Calculated properties

PBEsol on HSE06 geometries predicts that a vanadium substitutional on Ge in rutile germanium dioxide in P42/mnm, tetragonal (charge -1, spin 1, about D2h symmetry, nucleus: O with 2 Ge at 1.84 Å and 1 V at 1.97 Å, 1.97 Å from the atom with the most spin, mean of 2 alike) has an isotropic hyperfine parameter a for ¹⁷O of 4.72 MHz, an A_dip(¹⁷O) (A∥ = A_iso + 2A_dip) of 0.88 MHz, a CQ(¹⁷O) of 5.93 MHz and a spin density integrated over the atom's Voronoi cell of 0.004 electrons.
hybrid DFT (HSE06) gives the Si–Ti complex (SiZr–TiZr) in monoclinic zirconia in P21/c, monoclinic (charge +1, spin 1/2, about C1 symmetry, nucleus: O with 3 Zr at 2.12 to 2.24 Å and 1 O at 2.14 Å, with the most spin) (remark: a lower, rearranged state exists) an isotropic hyperfine parameter a for ¹⁷O of -80.8 MHz, an A_dip(¹⁷O) (A∥ = A_iso + 2A_dip) of -89.4 MHz, a CQ(¹⁷O) of -8.27 MHz, a quadrupolar asymmetry parameter ηQ of 0.06, a spin density integrated over the atom's Voronoi cell of 0.558 electrons and a net s-electron spin within the atom's projector augmented-wave sphere of 0.014 electrons.
r2SCAN on HSE06 geometries predicts that the Ge–Ge complex (GeLa–GeLa) in A-lanthanum oxide (charge +1, spin 1/2, about C1 symmetry, nucleus: O with 1 Ge at 1.80 Å and 3 La at 2.52 to 2.72 Å, 1.8 Å from the atom with the most spin, mean of 2 alike) (remark: this charge is never the stable one; in a test radical the isotropic part was over 25% off the all-electron value) has an isotropic hyperfine parameter a for ¹⁷O of -43.8 MHz and an A_dip(¹⁷O) (A∥ = A_iso + 2A_dip) of -16.7 MHz.
hybrid DFT (HSE06) predicts that the C–La complex (CO–LaHf) in ferroelectric orthorhombic hafnium oxide (charge 0, spin 1/2, on the O site with 4 Hf at a mean 2.18 Å, about C1 symmetry, nucleus: O with 3 Hf at 2.01 to 2.22 Å, 2.81 Å from the atom with the most spin) (remark: the electron may be partly the host's own) has an isotropic hyperfine parameter a for ¹⁷O of -7.78 MHz, an A_dip(¹⁷O) (A∥ = A_iso + 2A_dip) of -3.77 MHz, a CQ(¹⁷O) of 1.91 MHz, a quadrupolar asymmetry parameter ηQ of 0.41, a spin density integrated over the atom's Voronoi cell of 0.027 electrons and a net s-electron spin within the atom's projector augmented-wave sphere of 0.001 electrons.
PBEsol on HSE06 geometries predicts that La on Hf's site next to interstitial H in HfSiO4 in I41/amd (charge +2, spin 1, about C1 symmetry, nucleus: O with 1 Si at 1.65 Å and 1 Hf at 2.09 Å, with the most spin) (remark: the defect's images may have set the spin's place) has an isotropic hyperfine parameter a for ¹⁷O of -16.9 MHz, an A_dip(¹⁷O) (A∥ = A_iso + 2A_dip) of -34.5 MHz, a CQ(¹⁷O) of -6.35 MHz and a spin density integrated over the atom's Voronoi cell of 0.433 electrons.
PBEsol on HSE06 geometries predicts that a Cr substitutional on Si (CrSi) in sinoite (disilicon dinitride oxide) (charge -2, spin 2, about C1 symmetry, nucleus: O with 1 Si at 1.58 Å and 1 Cr at 1.90 Å, 1.9 Å from the atom with the most spin) has an isotropic hyperfine parameter a for ¹⁷O of 2.10 MHz, an A_dip(¹⁷O) (A∥ = A_iso + 2A_dip) of 1.70 MHz, a CQ(¹⁷O) of -2.10 MHz and a spin density integrated over the atom's Voronoi cell of 0.087 electrons.
DD-PBE0 on HSE06 geometries gives a Cl substitutional on O (ClO) in cubic yttrium oxide (charge 0, spin 1/2, about C1 symmetry, nucleus: O with 4 Y at 2.22 to 2.30 Å, 4.24 Å from the atom with the most spin) an isotropic hyperfine parameter a for ¹⁷O of -11.2 MHz, an A_dip(¹⁷O) (A∥ = A_iso + 2A_dip) of -2.19 MHz, a CQ(¹⁷O) of -0.66 MHz and a spin density integrated over the atom's Voronoi cell of 0.043 electrons.
DD-PBE0 on HSE06 geometries predicts that the Ge–Mg complex (GeIn–MgIn) in bixbyite indium oxide in Ia-3, cubic (charge +1, spin 1/2, on the In site with 6 O at a mean 2.18 Å and the In site with 6 O at a mean 2.19 Å, about C1 symmetry, nucleus: O with 1 Mg at 2.12 Å and 2 In at 2.29 to 2.32 Å, with the most spin) (remark: a lower, rearranged state exists) has an isotropic hyperfine parameter a for ¹⁷O of -47.4 MHz, an A_dip(¹⁷O) (A∥ = A_iso + 2A_dip) of -114 MHz, a CQ(¹⁷O) of -13.1 MHz and a spin density integrated over the atom's Voronoi cell of 0.764 electrons.